clean monoclinic HfO2(001) surface, surface Hf atom (bonded to 6 O, and to Co of the adsorbate; 1.1 Å below the adsorbate-free surface's top heavy atom) beside intact adsorbed CoCp(CO)2, surface coverage 0.95 nm⁻² | r2SCAN+rVV10 (remark: the surface is metastable, as it has a lower form; a bond of the surface opens) | shortest bond length Hf-O 1.97 Å | longest bond length Hf-O 2.39 Å | bond length Hf-Co (to the adsorbate) 2.91 Å